Sb3O4Cl [P2/c] / DFT (PBE) / total magnetic moment per atom 0.00 Bohr magnetons per atom
orthorhombic KNa2In2Bi3 [Cmcm, orthorhombic] / r2SCAN+rVV10 / total magnetic moment per atom 0.00 Bohr magnetons per atom
monoclinic K3InF6 [P21/c, monoclinic] / DFT (r2SCAN) / total magnetic moment per atom 0.00 Bohr magnetons per atom
monoclinic IrSe2Br [P21/c, monoclinic] / r2SCAN+D4 / total magnetic moment per atom 0.00 Bohr magnetons per atom